compound	functional	surface energy [J/m²]
CsCl-type AlGd (110)	r2SCAN meta-GGA	1.20